Calculated properties

We ran r²SCAN+rVV10 on a surface Si atom (bonded to 3 O, and to O of the adsorbate; 3.3 Å below the adsorbate-free surface's top heavy atom) beside reacted Hf(OMe)4 (split into C3H9HfO3 (on O) and CH3O (on Si)) on amorphous SiO2 surface at a coverage of 4.1 F atoms per nm² (coverage 0.69 × 10¹⁴ cm⁻²) (remark: one small patch, and a learned potential made the glass; the surface is metastable, as it has a lower form; other products may be lower) and found that its length of the shortest silicon–oxygen bond is 1.60 Å, its maximum bond distance r_max(Si–O) is 1.63 Å and its d(Si–O_ads) is 1.64 Å.